{"formula": "VAu", "sg": "Pm-3m", "xc": "LDA", "atomic volume [Å³ per atom]": 15.4}
{"formula": "PdPt4Ni3", "sg": "I4/mmm", "xc": "r²SCAN", "D(E) averaged from about 0.2 eV below to about 0.2 eV above EF [states/eV per atom]": 0.861, "spin polarisation near the Fermi level [%]": -55.77, "maximum spin magnetic moment on a single atom [μ_B]": 0.994}
{"formula": "NbW2O6", "sg": "P4_2/mnm", "xc": "PBEsol+DMFT", "largest lasting magnetic moment of any d shell in the paramagnetic regime [μ_B]": 0.116, "instantaneous d-shell moment (maximum over sites) [μ_B]": 1.465, "mass enhancement factor": 1.032}
{"formula": "Hf3TiRh4Si4", "sg": "Cc", "xc": "GGA-PBEsol", "formation energy [eV per atom]": -1.09}